| formula | space group | system | functional | theoretical direct band gap [eV] |
|---|---|---|---|---|
| CdIn2Se2Te2 | C2 | -1.5% uniaxial strain along [100] | HSE06 | 1.194 |